At the DFT-PBEsol level, monoclinic BaEu2Cu6Al3 (C2/m) shows a mean distance from Ba to its 14 nearest neighbours of 3.376 Å and a mean distance from Eu to its 14 nearest neighbours of 3.356 Å.